Computed values

We ran BEEF-vdW on CMn₂Sc₂Si₂ [I4/mmm] and found that its density of states within about 0.4 eV of the Fermi energy is 0.798 states/eV per atom, its spin polarization near E_F is -1.31 % and its max. atomic spin moment m_s is 0.705 μB.